Simulation summary

* reaction Co(iPr-amd)2(g) + 12 Zn(C2H5)2(g) → Co(s) + 12 Zn(g) + 30 C2H4(g) + 4 HCN(g) + 15 H2(g), iPr-amd: N,N'-diisopropylacetamidinate: optB88-vdW//rev-vdW-DF2 (remark: this method missed its lab check, putting depositions too far uphill) electronic energy change of the reaction, ΔE 35.13 eV, ΔG_rxn (200 °C, each gas at 1 bar) -0.06 eV, ΔG_rxn (300 °C, each gas at 1 bar) -6.37 eV, ΔG_rxn (400 °C, each gas at 1 bar) -12.66 eV
* reaction Sc(Me-amd)3(g) + 13/2 Si2Cl6(g) → ScSi(s) + 12 SiCl2(g) + 3 C2H2(g) + 6 HCN(g) + 15 HCl(g), Me-amd: N,N'-dimethylacetamidinate: r2SCAN+rVV10//rev-vdW-DF2 (remark: this method missed its lab check, putting depositions too far uphill) electronic energy change of the reaction, ΔE 55.70 eV, ΔG_rxn (200 °C, each gas at 1 bar) 31.50 eV, ΔG_rxn (300 °C, each gas at 1 bar) 27.12 eV, ΔG_rxn (400 °C, each gas at 1 bar) 22.75 eV
* the reaction 6 W(s) + (CH3)3CNH2(g) → W2N(s) + 4 WC(s) + 11/2 H2(g): optB88-vdW//rev-vdW-DF2 (remark: not checked against measurements) electronic energy change of the reaction, ΔE -0.29 eV, ΔG_rxn (200 °C, each gas at 1 bar) -3.80 eV, ΔG_rxn (300 °C, each gas at 1 bar) -4.27 eV, ΔG_rxn (400 °C, each gas at 1 bar) -4.75 eV
* reaction WO2Cl2(g) + 1/2 CH3CH2OH(g) → W(s) + CO2(g) + 2 HCl(g) + 1/2 H2O(g): rev-vdW-DF2 (remark: this method missed its lab check, putting depositions too far uphill) electronic energy change of the reaction, ΔE 1.93 eV, ΔG_rxn (200 °C, each gas at 1 bar) 0.58 eV, ΔG_rxn (300 °C, each gas at 1 bar) 0.33 eV, ΔG_rxn (400 °C, each gas at 1 bar) 0.09 eV
* the reaction 5 MoOCl4(g) + 13/2 Si2H6(g) → Mo5Si3(s) + 5 SiCl4(g) + 5 SiO(g) + 39/2 H2(g): rev-vdW-DF2 (remark: this method missed its lab check, putting depositions too far uphill) electronic energy change of the reaction, ΔE -9.63 eV, ΔG_rxn (200 °C, each gas at 1 bar) -19.77 eV, ΔG_rxn (300 °C, each gas at 1 bar) -21.68 eV, ΔG_rxn (400 °C, each gas at 1 bar) -23.61 eV
* reaction Zr(N(CH3)2)3Cp(g) + 4 Al(C2H5)3(g) → ZrAl3(s) + Al(C2H5)2Cp(g) + 3 CH3NCH2(g) + 10 C2H4(g) + 13/2 H2(g): optB88-vdW//rev-vdW-DF2 (remark: this method missed its lab check, putting depositions too far uphill) electronic energy change of the reaction, ΔE 13.13 eV, ΔG_rxn (200 °C, each gas at 1 bar) 1.55 eV, ΔG_rxn (300 °C, each gas at 1 bar) -0.47 eV, ΔG_rxn (400 °C, each gas at 1 bar) -2.48 eV
* reaction Ir(hfac)(CO)2(g) + O2(g) → Ir(s) + CF3CHO(g) + 3/2 CF2O(g) + 7/2 CO(g), hfac: hexafluoroacetylacetonate: r2SCAN+rVV10//rev-vdW-DF2 (remark: this method missed its lab check, putting depositions too far uphill) electronic energy change of the reaction, ΔE -0.07 eV, ΔG_rxn (200 °C, each gas at 1 bar) -3.55 eV, ΔG_rxn (300 °C, each gas at 1 bar) -4.21 eV, ΔG_rxn (400 °C, each gas at 1 bar) -4.87 eV
* the reaction ZrF4(g) + 3 SiH3CH3(g) → ZrSi2(s) + SiF4(g) + 3 H2(g) + 3 CH4(g): r2SCAN+rVV10//rev-vdW-DF2 (remark: this method missed its lab check, putting depositions too far uphill) electronic energy change of the reaction, ΔE -2.13 eV, ΔG_rxn (200 °C, each gas at 1 bar) -3.18 eV, ΔG_rxn (300 °C, each gas at 1 bar) -3.41 eV, ΔG_rxn (400 °C, each gas at 1 bar) -3.64 eV